TbGa₂ [P6/mmm, hexagonal] was studied in r2SCAN, where its mass density equals 7.93 g/cm³, its E_compound − E_competing phases equals -81 meV atom⁻¹ and its DOS at E_F equals 0.36 per eV per atom. CaYRh₄Ge₄ [P4/mmm, tetragonal] was studied in r2SCAN, where its modulus of rigidity (G) equals 67 GPa and its Young's modulus of elasticity equals 171 GPa.